[r2SCAN meta-GGA] Rh4NiSi2 (rhodium nickel silicide) in No. 166: density of states within about 0.4 eV of the Fermi level = 0.740 states/eV per atom
[r2SCAN meta-GGA] Ba2Rh3PdSb4 (barium rhodium palladium antimonide) in No. 115, neutral Sb-on-Rh antisite (5-fold site), 30-atom cell: density of states within about 0.4 eV of the Fermi level = 0.542 states/eV per atom
[DFT (PBEsol)] W2GaSi3 (tungsten gallium silicide) in No. 99, neutral W vacancy (next to 1 Ga and 9 Si), 24-atom cell: density of states within about 0.4 eV of the Fermi level = 0.336 states/eV per atom
[HSE06 hybrid DFT] CN6Nb4Ta3 in No. 107: density of states within about 0.4 eV of the Fermi level = 0.341 states/eV per atom
[HSE06 hybrid DFT] BaAuAgGe2 (barium gold silver germanide) in No. 119, neutral Ge vacancy, 25-atom cell: density of states within about 0.4 eV of the Fermi level = 0.315 states/eV per atom
[HSE06 hybrid DFT] intermetallic Ir3Ni5 in No. 65, neutral Ni vacancy (site 2 of 3), 32-atom cell: density of states within about 0.4 eV of the Fermi level = 0.813 states/eV per atom
[r2SCAN meta-GGA] Rh2PdZn9 in P4/mmm, neutral Pd vacancy, 48-atom cell: density of states within about 0.4 eV of the Fermi level = 0.343 states/eV per atom
[r2SCAN+rVV10] intermetallic W6IrCo in No. 200: density of states within about 0.4 eV of the Fermi level = 0.885 states/eV per atom, spin polarisation near the Fermi level = -5.21 %, largest spin moment on one atom = 1.712 μB
[N12] Ta4VMoC4 (tantalum vanadium molybdenum carbide) in No. 2: density of states within about 0.4 eV of the Fermi level = 0.583 states/eV per atom
[r2SCAN+rVV10] Y3Ni8Ag in Cm, neutral Y vacancy (next to 1 Ag, 12 Ni and 3 Y), 36-atom cell: density of states within about 0.4 eV of the Fermi level = 0.878 states/eV per atom
[vdW-DF3-opt1] C15 TaV2, Co incorporated on the vanadium sublattice, 1 in 16: density of states within about 0.4 eV of the Fermi level = 0.991 states/eV per atom
[DFT (PBEsol)] Ti2In in P63/mmc, neutral C interstitial, 36-atom cell: density of states within about 0.4 eV of the Fermi level = 1.190 states/eV per atom
[HSE06 hybrid DFT] La2Ag2Sn3 in P21/m, neutral La vacancy (12-fold site), 28-atom cell: density of states within about 0.4 eV of the Fermi level = 0.293 states/eV per atom
[DFT (PBEsol)] intermetallic Y3Rh2AuZn3 in No. 157, neutral Rh vacancy, 27-atom cell: density of states within about 0.4 eV of the Fermi level = 0.617 states/eV per atom
[r2SCAN+SOC] intermetallic Ba2MgAl7 in No. 115: density of states within about 0.4 eV of the Fermi level = 0.268 states/eV per atom
[v2-sregTM] dihafnium sulfide in No. 194: density of states within about 0.4 eV of the Fermi level = 0.443 states/eV per atom